formula	symmetry	method	theoretical band-gap energy [eV]
BaCa3S4	Cmmm	hybrid DFT (HSE06)	3.20